DFT results

compound	space group	theory	total magnetic moment per atom [μ_B/atom]
Sc₈ZrN₆	R3̄	r²SCAN+rVV10	0.00
YScSe₃	Cmcm	r2SCAN	0.00